Simulation summary

Compound, Symmetry, Case, Functional, Result, expt.
fluorite CdF2, Fm-3m, -4.5% uniaxial strain along [110], PBEsol, ρ 6.411 g cm⁻³; nearest-neighbor distance averaged over all atoms 2.290 Å; shortest F nearest-neighbour distance 2.290 Å; maximum distance from F to its first-shell neighbors 2.375 Å; average strain perpendicular to the loading direction 1.912 %, "unstrained CdF2 (fluorite, Fm-3m): density = 6.386 g/cm³ (295 K, X-ray)"
Cd2Ti, P63/mmc, -, optB88-vdW, V/N 19.9 Å3/atom, -
Al2InNSb2, I-4m2, -, PET-OMat-S (machine-learned potential), stiffness matrix element C11 54.58 GPa; stiffness matrix element C12 71.86 GPa; stiffness matrix element C13 61.56 GPa; stiffness matrix element C33 70.98 GPa; stiffness matrix element C44 19.50 GPa, -
Zr2Ag, I4/mmm, -1% uniaxial strain along [100], MACE-MPA-0 (machine-learned potential), ΔE vs. the undeformed cell 0.456 meV atom⁻¹; uniaxial stress (tension positive) -0.678 GPa, -